Simulation summary

orthorhombic La₅N₉Si₃ (Cmce, #64); HSE; computed direct band gap: 2.92 eV